Calculated properties

- β-Si3N4(0001) with 6.0 NH2 and 6.0 NH per nm², reaction N-Hf(NH2)(NEtMe)2* + NH3 → N-Hf(NH2)2(NEtMe)* + HNEtMe (co-reactant's ligand exchange; following N-H* + Hf(NEtMe)4 → N-Hf(NEtMe)3* + HNEtMe and then N-Hf(NEtMe)3* + NH3 → N-Hf(NH2)(NEtMe)2* + HNEtMe; the grafted Hf is bonded to one NH and one NH2 of the surface), 1.50 nm² cell: r2SCAN+rVV10 transition-state interatomic distance of the H–N bond made in the reaction 1.29 Å, transition-state interatomic distance of the Hf–N bond made in the reaction 2.35 Å, transition-state interatomic distance of the N–H bond broken in the reaction 1.32 Å, transition-state interatomic distance of the Hf–N bond broken in the reaction 2.24 Å, lower bound on ν‡ (imaginary mode, absolute value) 1172 cm⁻¹
- silanol-terminated SiO2(101) in the α-cristobalite structure, α_OH = 4.9 OH/nm² (single silanols only), reaction Hf-O-H* + SiMe3(NMe2) → Hf-O-SiMe3* + HNMe2 (next cycle's ligand exchange; following O-H* + HfCl4 → O-HfCl3* + HCl and then O-HfCl3* + H2O → O-HfCl2(OH)* + HCl and then O-HfCl2(OH)* + H2O → O-HfCl(OH)2* + HCl and then O-HfCl(OH)2* + H2O → O-Hf(OH)3* + HCl; the grafted Hf is bonded to one O and one OH of the surface), 1.63 nm² cell: r2SCAN+rVV10 transition-state interatomic distance of the H–N bond made in the reaction 1.04 Å, transition-state interatomic distance of the Si–O bond made in the reaction 2.40 Å, transition-state interatomic distance of the O–H bond broken in the reaction 1.76 Å, transition-state interatomic distance of the Si–N bond broken in the reaction 1.89 Å, lower bound on ν‡ (imaginary mode, absolute value) 82 cm⁻¹